Calculated properties

[PBE] ytterbium oxide bromide [P4/nmm]: net magnetic moment = 0.3 μB/atom
[r2SCAN] NiAs-type magnesium monosulfide: formation energy = -1.4 eV/atom; vs experimental value: MgS (Fm-3m): formation enthalpy -346 kJ/mol (298.15 K)
[PBE] FeMnGe [P4/nmm]: density = 7.61 g/cm³, energy above competing phases = 18 meV/atom, cohesive energy = 4.28 eV/atom, states at Fermi level = 0.57 per eV per atom
[HSE06] CsAg3S2 [R-3m]: calculated band gap = 2.6 eV
[HSE06] PdTlCsF6 [F-43m]: volume = 19 Å³/atom
[r2SCAN+U] LiTi2O4 [Imma]: largest atomic moment = 0.52 μB, magnetisation = 0.00 T, lead of parallel spins over the best other order = -6 meV per magnetic atom
[HSE06] TiIrP [Pnma]: calculated band gap = 0.0 eV
[r2SCAN+rVV10] Cr2SI2 [Fddd]: formation energy = -0.6 eV/atom
[r2SCAN+U+rVV10] CoCa4O5 [R-3m]: density = 3.91 g/cm³, energy above competing phases = 29 meV/atom
[r2SCAN] Ni2K5O6 [C2/m]: formation energy = -1.2 eV/atom
[r2SCAN] Ba2Ge [Pnma]: density = 4.92 g/cm³, energy above competing phases = -67 meV/atom, cohesive energy = 3.29 eV/atom
[r2SCAN] AlAg4Eu [P-6m2]: density = 8.09 g/cm³, energy above competing phases = 45 meV/atom, cohesive energy = 3.06 eV/atom, states at Fermi level = 0.46 per eV per atom